Simulation summary

the intermediate in the aqueous cleavage of the Ge-O bond of Ge(OH)3-OGe(OH)3 (a cluster model of GeO2) by F⁻, no further explicit waters, etchant at 1 mol/L, associative path; at this point: adduct by B3LYP-D4/C-PCM -> internuclear distance of the scissile Ge–O bond to the leaving group 1.881 Å, Ge–F distance to the incoming group 1.879 Å, angle between the newly formed bond and the leaving-group bond 179 deg